DFT results

Ge1 Mo6 Si1 [Pm$\bar{3}$, #200] by HSE03 -> density of states N(E) averaged over approximately E$_F$ ± 0.2 eV 0.380 states/eV per atom
Cd3 Se2 Te1 [P3m1, #156] by r2SCAN+SOC -> atomic volume 30.9 Å3/atom